a-Na2Si2O5, one triplet O2 molecule, energetically preferred site in one glass model, centered 2.8 Å from the nearest atom of the unperturbed network, closest approach O–Na at 2.62 Å, guest at rest by r2SCAN+rVV10 (remark: a learned potential made the glass; the search can miss sites where the gas takes an electron or reacts) -> Bader charge of the molecule -0.06 e, share of the free molecule's spin that stays on it 0.98, bond length in the molecule 1.227 Å, largest displacement of an atom of the glass 0.12 Å, strain energy of the glass 0.02 eV